Mn1 Ni1 O6 Tl2 [R3, no. 146] by r2SCAN+U → magnetization M 0.50 μB per atom
Cu1 Si1 Yb1 [P6₃/mmc, no. 194] by r2SCAN → magnetization M 0.00 μB per atom
Ir1 O5 Ra2 [P4/mmm, no. 123] by r2SCAN → magnetization M 0.00 μB per atom
LiPSO6 [P1] by r2SCAN → magnetization M 0.00 μB per atom
AlSeI [Pca21] by HSE06+D3 → magnetization M 0.00 μB per atom
K2LiYBi2 [P-4m2] by r2SCAN+rVV10 → magnetization M 0.00 μB per atom
Cs2LiTlF6 [Fm-3m] by HSEsol → magnetization M 0.00 μB per atom
Cl3 Ti1 [C2/c, no. 15] by r2SCAN+U → magnetization M 0.25 μB per atom